With r²SCAN, we obtain for YRhO3 in Pnma an energy of formation of -2.44 eV per atom.

With r²SCAN+rVV10, we obtain for ScVGe in I4/mmm a density of 5.32 g/cm³, an energy above competing phases of -11 meV/atom, a cohesive energy of 5.12 eV/atom and a states at Fermi level of 0.50 per eV per atom.

With r²SCAN+rVV10, we obtain for Ho2RhCu in P2_1/m an energy of formation of -0.62 eV per atom.

With r²SCAN, we obtain for Li2CaAu3(11-20) surface in P6_3/mmc a surface energy of 0.75 J/m².

Calculations on Rh3PtH in Pm-3m with r²SCAN (remark: the magnetic order is undecided) yield a net moment of 0.43 μB per atom.

Calculations on Co2VSn in Fm-3m with r²SCAN yield an elongation of the equilibrium shape of 1, a flatness of the equilibrium shape of 1, a mean surface energy of the equilibrium shape of 1.924 J/m², a formation energy of a 5 nm particle of 0.121 eV per atom and a sphericity of the equilibrium shape of 0.96.

Calculations on Bi2GeTe4 in R-3m with r²SCAN+rVV10 yield a shear modulus of 22 GPa and a Young's modulus of 54 GPa.

With r²SCAN, we obtain for the (01-18) surface of Ba3Ru2O9 in R-3m a surface energy of 0.50 J/m².